triclinic ordered GeSe0.25S0.75 (space group P-1), substitutional Br impurity at the Se site (BrSe), ordered alloy by DD-RSH-CAM (remark: this charge state isn't settled) -> shortest Br–Ge bond length, q = -1 2.53 Å, Br dopant offset from the lattice site at q = -1 0.09 Å